crystal & symmetry & theory & density [g/cm³] & cohesive energy [eV/atom] & states at Fermi level [per eV per atom] \\
\hline
LuNi4BeSb & F-43m & DFT (r2SCAN) & 8.43 & 3.96 & 0.898 \\